K2CeSnSe4 (P2/m, No. 10)
functional: r2SCAN+rVV10
electron density of states mass: 30 m_e
effective density of conduction states at 300 K: 4.2e+21 per cm³
distance to the next conduction band of its spin: 0.00 eV
hole mass: 1.4 m_e
hole density of states mass: 2.7 m_e
effective density of valence states at 300 K: 1.1e+20 per cm³

Gd2YN3 (P-3m1)
functional: DFT (r2SCAN)
absorption of a small sphere in water (400 to 700 nm): 10 μm²/μm³
absorption of a small sphere in water (700 to 1350 nm): 4.1 μm²/μm³